We ran SCAN on CaCeCuO$_{4}$ (Aem2, No. 39) and found that its near-Fermi-level density of states (DOS, window half-width ≈ 0.4 eV) is 0.339 states/eV per atom. We ran PBE on Hf2ZrNbO8 (Pmm2) (-0.75% uniaxial strain along [100]) (remark: doubtful) and found that its near-Fermi-level density of states (DOS, window half-width ≈ 0.4 eV) is 0.260 states/eV per atom. We ran PBEsol on CuZn$_{5}$O$_{6}$ (P3m1, No. 156) (applied [11$\bar{2}$0]–[0001] shear of +1.5%) (remark: doubtful) and found that its near-Fermi-level density of states (DOS, window half-width ≈ 0.4 eV) is 0.244 states/eV per atom and its near-E$_{F}$ spin polarization is -23.40 %. When HfZrN$_{2}$ (P$\bar{3}$m1, No. 164) (P$\bar{3}$m1 ordering, 12% unlike pairs) is calculated with PBEsol, the near-Fermi-level density of states (DOS, window half-width ≈ 0.4 eV) is 0.266 states/eV per atom.